At the PET-OMat-S (machine-learned potential) level, C<sub>11</sub>Si [Cm, no. 8] shows a V/N of 6 Å3/atom.